Hg5Te4S (space group R3m) / r2SCAN+rVV10 (remark: may be too low, without LO-TO splitting) / ω_max 247 cm^-1
orthorhombic BiAlO3 (space group No. 54) / r2SCAN meta-GGA / ω_max 842 cm^-1 / highest LO phonon frequency at Γ 842 cm^-1 / average phonon frequency ⟨ω⟩ 372 cm^-1 / Θ_D from the first moment of the phonon DOS 713 K / largest phonon band gap 78 cm^-1 / zero-point vibrational energy (ZPVE) 69.1 meV atom⁻¹
TaNb3(PO4)6 (space group R3) / r2SCAN meta-GGA (remark: has imaginary modes; may be too low, without LO-TO splitting) / ω_max 1197 cm^-1
triclinic BaZn2(BO3)2 (space group No. 2) / r2SCAN meta-GGA / ω_max 1412 cm^-1 / highest LO phonon frequency at Γ 1412 cm^-1 / average phonon frequency ⟨ω⟩ 465 cm^-1 / Θ_D from the first moment of the phonon DOS 891 K / largest phonon band gap 223 cm^-1 / zero-point vibrational energy (ZPVE) 86.4 meV atom⁻¹
triclinic BaBi2F12 (space group No. 2) / r2SCAN+rVV10 / ω_max 617 cm^-1 / highest LO phonon frequency at Γ 617 cm^-1 / average phonon frequency ⟨ω⟩ 258 cm^-1 / Θ_D from the first moment of the phonon DOS 496 K / largest phonon band gap 156 cm^-1 / zero-point vibrational energy (ZPVE) 48.1 meV atom⁻¹
orthorhombic Cs2CoSiO4 (space group No. 36) / r2SCAN+U / ω_max 974 cm^-1 / highest LO phonon frequency at Γ 972 cm^-1 / average phonon frequency ⟨ω⟩ 331 cm^-1 / Θ_D from the first moment of the phonon DOS 635 K / largest phonon band gap 255 cm^-1 / zero-point vibrational energy (ZPVE) 61.5 meV atom⁻¹
trigonal SrScRuO6 (space group No. 149) / r2SCAN meta-GGA (remark: may be too low, without LO-TO splitting) / ω_max 723 cm^-1
Ba3ZrSn2O9 (space group P-3m1) / r2SCAN meta-GGA / ω_max 775 cm^-1 / average phonon frequency ⟨ω⟩ 294 cm^-1 / Θ_D from the first moment of the phonon DOS 564 K / largest phonon band gap 94 cm^-1 / zero-point vibrational energy (ZPVE) 54.7 meV atom⁻¹ / specific heat at constant volume at 298 K 0.348 kJ/(kg K)
tetragonal Zr3Si (space group No. 86) / r2SCAN meta-GGA / ω_max 338 cm^-1 / average phonon frequency ⟨ω⟩ 183 cm^-1 / Θ_D from the first moment of the phonon DOS 352 K / largest phonon band gap 101 cm^-1 / zero-point vibrational energy (ZPVE) 34.1 meV atom⁻¹ / specific heat at constant volume at 298 K 0.307 kJ/(kg K)
tetragonal LaAgOS (space group No. 100) / r2SCAN meta-GGA / ω_max 544 cm^-1 / average phonon frequency ⟨ω⟩ 195 cm^-1 / Θ_D from the first moment of the phonon DOS 375 K / largest phonon band gap 8 cm^-1 / zero-point vibrational energy (ZPVE) 36.4 meV atom⁻¹ / specific heat at constant volume at 298 K 0.307 kJ/(kg K)
RbCeS2 (space group R-3m) / r2SCAN+rVV10 / ω_max 282 cm^-1 / highest LO phonon frequency at Γ 282 cm^-1 / average phonon frequency ⟨ω⟩ 148 cm^-1 / Θ_D from the first moment of the phonon DOS 284 K / largest phonon band gap 28 cm^-1 / zero-point vibrational energy (ZPVE) 27.6 meV atom⁻¹
monoclinic CaBi2RuO8 (space group No. 10) / r2SCAN meta-GGA (remark: may be too low, without LO-TO splitting) / ω_max 651 cm^-1